Crystal & Symmetry & Theory & Calculated band gap [eV] \\
\hline
LuBi2O4I & P4/mmm & DFT (PBE) & 1.38 \\
CrV4O6 & P1 & HSE06 hybrid DFT & 1.55 \\
AlNb$_3$O$_6$ & P6$_3$/mcm & DFT (PBEsol) & 0.82 \\
D022 NbNi$_3$ & - & r2SCAN meta-GGA & 0.00 \\